Simulation summary

| formula | symmetry | system | theory | result |
|---|---|---|---|---|
| ordered Mg$_{0.5}$Zn$_{0.5}$O | P3m1 | -0.8% [11$\bar{2}$0] uniaxial strain | PBE | elastic strain energy 0.330 meV atom⁻¹; applied uniaxial stress (σ > 0 for tension) -0.978 GPa |
| ordered MoS$_{1.5}$Se$_{0.5}$ | R3m | under biaxial strain of -1% in the (0001) plane | MACE-MPA-0+D3(BJ) (machine-learned potential) | elastic strain energy 3.822 meV atom⁻¹; mean in-plane stress (negative in compression) -3.432 GPa |